Computed values

[optB88-vdW] Al2Cu (P-3m1, no. 164), (0001) slab, thickness t = 18.7 Å: near-Fermi-level density of states (DOS, window half-width ≈ 0.2 eV) = 0.390 states/eV per atom
[PBEsol] BaCu2Ga (R-3m, no. 166): near-Fermi-level density of states (DOS, window half-width ≈ 0.2 eV) = 0.515 states/eV per atom, mean carrier speed at the Fermi energy = 5.745 10⁵ m/s
[PBE] epsilon-Cu3Sb: near-Fermi-level density of states (DOS, window half-width ≈ 0.2 eV) = 0.321 states/eV per atom
[r2SCAN] ScCoSi (Pnma, no. 62), (0 1 0) slab, thickness t = 8.0 Å: near-Fermi-level density of states (DOS, window half-width ≈ 0.2 eV) = 0.823 states/eV per atom
[PBE] MoN (P63/mmc, no. 194), (10-10) slab, thickness t = 4.9 Å: near-Fermi-level density of states (DOS, window half-width ≈ 0.2 eV) = 0.527 states/eV per atom
[PBEsol] TaWSi4 (Cmmm, no. 65), (0 1 0) slab, thickness t = 15.9 Å: near-Fermi-level density of states (DOS, window half-width ≈ 0.2 eV) = 0.350 states/eV per atom
[PBEsol] IrInBi (F-43m, no. 216), (1 1 0) slab, thickness t = 11.4 Å: near-Fermi-level density of states (DOS, window half-width ≈ 0.2 eV) = 0.551 states/eV per atom
[LDA] ZrN, (10-10) film, about 8 Å thick, with Ta for the outermost Zr: near-Fermi-level density of states (DOS, window half-width ≈ 0.2 eV) = 0.356 states/eV per atom